r²SCAN predicts that interstitial Cl in amorphous InGaZnO4 (charge -1, as a chloride ion, with Cl bonded to Ga at 2.47 Å, In at 2.67 Å, Zn at 2.76 Å, In at 2.97 Å) (remark: a learned potential made the glass) has a highest harmonic wavenumber of the defect's atoms, with the host held of 267 cm-1 and a Bader charge of that Cl of -0.70 e.